Ni3AgIn4 [No. 229]
functional: WC
density of states within about 0.2 eV of the Fermi level: 0.379 states/eV per atom

OsCoSn4 [I422]
functional: PET-OMat-S (machine-learned potential)
elastic constant C44: 42.09 GPa
Poisson's ratio (Hill average): 0.308
longitudinal speed of sound in a polycrystal: 4.257 km/s
transverse speed of sound in a polycrystal: 2.241 km/s
elastic Debye temperature: 277.2 K

Fe5PtNi2 [No. 139]
functional: GGA-PBEsol
lattice constant a: 3.567 Å
lattice constant c: 14.62 Å
density: 10.56 g/cm³
mean distance to the nearest neighbour: 2.490 Å

HfZr4In [Cmmm]
functional: GGA-PBEsol
density of states within about 0.2 eV of the Fermi level: 1.109 states/eV per atom
shear modulus (Hill average): 36.33 GPa
Young's modulus (Hill average): 97.60 GPa
Poisson's ratio (Hill average): 0.343
longitudinal speed of sound in a polycrystal: 4.262 km/s
transverse speed of sound in a polycrystal: 2.082 km/s

K2H2Te [C2/c]
functional: AM05
volume: 28 Å³/atom

chalcopyrite zinc silicon diarsenide [No. 122], [001] axis strained uniaxially by +3.6%
functional: HSE
calculated smallest direct gap: 1.933 eV
hole mass (harmonic mean over directions): 0.207 m_e
energy relative to the unstrained cell: 7.231 meV/atom
uniaxial stress, positive in tension: 3.160 GPa
measured: unstrained ZnSiAs2 (chalcopyrite, I-42d): smallest direct gap 2.12 eV (300 K, A transition, pseudodirect material)

COTe [No. 160], +2% strain along the [11-20] axis, no transverse cell relaxation
functional: HSE06+D3
calculated band gap: 4.0 eV

Ta [Fm-3m]
functional: GGA-PBEsol
density of states within about 0.2 eV of the Fermi level: 1.210 states/eV per atom
mean Fermi velocity: 5.705 10⁵ m/s